First-principles data

CaLaMnNbO6 (space group P21), temperature: 300 by r²SCAN+U (remark: without scattering by spins) -> largest principal value of the r2SCAN+U BTE lattice thermal conductivity tensor at room temperature 2.84 W/m·K, orientation-averaged κ$_{ph}$ at room temperature with all elements monoisotopic (Boltzmann transport, r2SCAN with a Hubbard U correction) 2.66 W/m·K, lattice thermal conductivity along the a axis at room temperature from the Boltzmann transport equation with r2SCAN+U 2.81 W/m·K, κ$_{lat}$,b (300 K, BTE, r²SCAN+U) 2.61 W/m·K, r²SCAN+U Boltzmann transport lattice thermal conductivity κ$_{lat}$ along [001] at room temperature 2.57 W/m·K
karrooite (magnesium dititanate) (space group #63), temperature: 300, grain: 50 by r²SCAN+U -> largest principal value of the r2SCAN+U BTE lattice thermal conductivity tensor at room temperature 11.73 W/m·K, orientation-averaged κ$_{ph}$ at room temperature with all elements monoisotopic (Boltzmann transport, r2SCAN with a Hubbard U correction) 10.95 W/m·K, Γ$_{4ph}$/Γ$_{total}$ of heat-carrying phonons at room temperature (r2SCAN+U, BTE) 6.6 %, MFP above which phonons contribute half of κ$_{L}$ at room temperature from the Boltzmann transport equation with r²SCAN+U 67.8 nm, lattice thermal conductivity along the a axis at room temperature from the Boltzmann transport equation with r2SCAN+U 11.73 W/m·K, κ$_{lat}$,b (300 K, BTE, r²SCAN+U) 10.20 W/m·K
CoPtAsO$_{6}$ (space group #149), temperature: 300 by r²SCAN+U -> largest principal value of the r2SCAN+U BTE lattice thermal conductivity tensor at room temperature 26.07 W/m·K, orientation-averaged κ$_{ph}$ at room temperature with all elements monoisotopic (Boltzmann transport, r2SCAN with a Hubbard U correction) 26.19 W/m·K, Γ$_{4ph}$/Γ$_{total}$ of heat-carrying phonons at room temperature (r2SCAN+U, BTE) 1.5 %, MFP above which phonons contribute half of κ$_{L}$ at room temperature from the Boltzmann transport equation with r²SCAN+U 94.4 nm, lattice thermal conductivity along the a axis at room temperature from the Boltzmann transport equation with r2SCAN+U 26.07 W/m·K, κ$_{lat}$,b (300 K, BTE, r²SCAN+U) 26.07 W/m·K
CaLa$_{4}$Mo$_{2}$O$_{12}$ (space group #12), temperature: 300 by r²SCAN+U -> largest principal value of the r2SCAN+U BTE lattice thermal conductivity tensor at room temperature 6.32 W/m·K, orientation-averaged κ$_{ph}$ at room temperature with all elements monoisotopic (Boltzmann transport, r2SCAN with a Hubbard U correction) 5.15 W/m·K, Γ$_{4ph}$/Γ$_{total}$ of heat-carrying phonons at room temperature (r2SCAN+U, BTE) 3.9 %, MFP above which phonons contribute half of κ$_{L}$ at room temperature from the Boltzmann transport equation with r²SCAN+U 45.0 nm, lattice thermal conductivity along the a axis at room temperature from the Boltzmann transport equation with r2SCAN+U 4.61 W/m·K, κ$_{lat}$,b (300 K, BTE, r²SCAN+U) 6.32 W/m·K
LaMoO$_{3}$ (space group #62), temperature: 300 by r²SCAN+U (remark: without scattering by spins) -> largest principal value of the r2SCAN+U BTE lattice thermal conductivity tensor at room temperature 5.41 W/m·K, orientation-averaged κ$_{ph}$ at room temperature with all elements monoisotopic (Boltzmann transport, r2SCAN with a Hubbard U correction) 5.29 W/m·K, lattice thermal conductivity along the a axis at room temperature from the Boltzmann transport equation with r2SCAN+U 5.32 W/m·K, κ$_{lat}$,b (300 K, BTE, r²SCAN+U) 5.00 W/m·K, r²SCAN+U Boltzmann transport lattice thermal conductivity κ$_{lat}$ along [001] at room temperature 5.41 W/m·K
Mg2MnF6 (space group P42/mnm), temperature: 300, grain: 20 by r²SCAN+U+rVV10 (remark: without scattering by spins) -> largest principal value of the r2SCAN+U BTE lattice thermal conductivity tensor at room temperature 9.67 W/m·K, orientation-averaged κ$_{ph}$ at room temperature with all elements monoisotopic (Boltzmann transport, r2SCAN with a Hubbard U correction) 8.73 W/m·K, lattice thermal conductivity along the a axis at room temperature from the Boltzmann transport equation with r2SCAN+U 8.16 W/m·K, κ$_{lat}$,b (300 K, BTE, r²SCAN+U) 8.16 W/m·K, r²SCAN+U Boltzmann transport lattice thermal conductivity κ$_{lat}$ along [001] at room temperature 9.67 W/m·K
Ge$_{2}$Te$_{3}$ (space group #12), temperature: 300 by r²SCAN+U+rVV10 -> largest principal value of the r2SCAN+U BTE lattice thermal conductivity tensor at room temperature 0.66 W/m·K, orientation-averaged κ$_{ph}$ at room temperature with all elements monoisotopic (Boltzmann transport, r2SCAN with a Hubbard U correction) 0.55 W/m·K, Γ$_{4ph}$/Γ$_{total}$ of heat-carrying phonons at room temperature (r2SCAN+U, BTE) 22.7 %, MFP above which phonons contribute half of κ$_{L}$ at room temperature from the Boltzmann transport equation with r²SCAN+U 3.8 nm, lattice thermal conductivity along the a axis at room temperature from the Boltzmann transport equation with r2SCAN+U 0.62 W/m·K, κ$_{lat}$,b (300 K, BTE, r²SCAN+U) 0.66 W/m·K
Ni$_{7}$O$_{8}$ (space group #225), temperature: 300 by r²SCAN+U (remark: without scattering by spins) -> largest principal value of the r2SCAN+U BTE lattice thermal conductivity tensor at room temperature 17.46 W/m·K, orientation-averaged κ$_{ph}$ at room temperature with all elements monoisotopic (Boltzmann transport, r2SCAN with a Hubbard U correction) 17.78 W/m·K, lattice thermal conductivity along the a axis at room temperature from the Boltzmann transport equation with r2SCAN+U 17.46 W/m·K, κ$_{lat}$,b (300 K, BTE, r²SCAN+U) 17.46 W/m·K, r²SCAN+U Boltzmann transport lattice thermal conductivity κ$_{lat}$ along [001] at room temperature 17.46 W/m·K